Ag₄Cu (No. 139)
functional: MS1
density of states within about 0.4 eV of the Fermi level: 0.255 states/eV per atom

CdZn7S8 (Pm), P substituting for S (site 6 of 8), 1 in 16
functional: MACE-MPA-0 (machine-learned potential)
substitution energy: 1.5 eV

U₂Ir₂Sn (No. 127), indium replacing tin (In(Sn)), 25% In
functional: HISS
remark: doubtful
net spin moment of the cell: 17.21 μB

La₂Ag₂SiSn (No. 156)
functional: PET-OMAD-S (machine-learned potential)
elastic constant C44: 43.60 GPa
Poisson's ratio (Hill average): 0.295
longitudinal speed of sound in a polycrystal: 4.011 km/s
transverse speed of sound in a polycrystal: 2.161 km/s
elastic Debye temperature: 249.7 K

Mg₃ScZn₈ (No. 156)
functional: BEEF-vdW
density of states within about 0.4 eV of the Fermi level: 0.366 states/eV per atom

Ba₄In₂O (No. 141), silicon replacing indium (Si(In)), 1 in 8
functional: r2SCAN
lattice constant c: 31.10 Å
change in volume per atom: -0.350 %

La₃Ga₂Ge₄(110) (No. 12), 12.0 Å film
functional: HSE06
remark: doubtful: it includes the strain energy of another functional's geometry
surface energy: 0.7 J/m²

GaAlS2Se (Cm), (010) surface, 7.5 Å film
functional: HSE06
ionization potential: 6.7 eV

Ti₄Pd(101) (No. 139), 9.1 Å film
functional: HSE06
remark: doubtful: it includes the strain energy of another functional's geometry
surface energy: 2.0 J/m²

Ba₄PdAu(001) (No. 15), 6.4 Å film
functional: PBEsol
density of states within about 0.2 eV of the Fermi level: 1.003 states/eV per atom

AlTiSiN(10-10) (No. 186), 9.8 Å film
functional: LDA
remark: doubtful: a label or description may not fit the structure that was computed
work function: 3.8 eV

RbGaP(010) (No. 12), 9.9 Å film
functional: HSE06
mean distance to the nearest neighbour: 2.648 Å
distance between the film's outermost nuclei: 9.125 Å
shortest distance between two atoms: 2.277 Å